Computed values

Formula  Symmetry  Case  Theory  Remark  Result
CrAs2  Pnn2  -  B3LYP  -  theoretical largest eigenvalue gap in the neighborhood of the Fermi level 0.762 eV; theoretical energy of the lowest unoccupied state relative to the highest occupied state 0.762 eV; highest spin moment of any atom 2.607 μB
Ga5Al3P6As2  Cm  Pb substituting for Al (next to 3 As and 1 P), 1 in 6  optB88-vdW  doubtful: it includes the strain energy of another functional's geometry  ΔE_sub 2.65 eV
Y8As3Te4Se  R-3m  neutral arsenic vacancy, periodic cell with 32 atoms  PBEsol  -  density of states N(E) averaged over approximately EF ± 0.4 eV 0.434 states/eV per atom
MgSc2Pt2  P4/mbm  neutral scandium vacancy, vs. pure elements, 30 atoms/cell  r2SCAN  -  energy of formation 3.35 eV